transition-state theory on optB88-vdW//r2SCAN+rVV10 (no better than guessing on published processes) predicts that the initial uptake of dicarbonyl(methylcyclopentadienyl)(nitrosyl)molybdenum after the inhibitor acetic acid (100 Pa; a full layer wherever it stays) on clean Mo(110) vs. a-Si3N4 bearing 4.3 NH2/nm² and 4.3 NH/nm² (precursor at 10 Pa) (remark: r2SCAN+rVV10 missed its lab check on sticking probabilities; first steps on ideal surfaces, not a film's selectivity; one patch of a glass that a learned potential made; the slab has a lower form; this approach missed its lab check on selectivity; uptake on Si3N4 may be too high) has a log10 of the uptake rate on Mo(110) over that on Si3N4 (150 °C) of 16.8.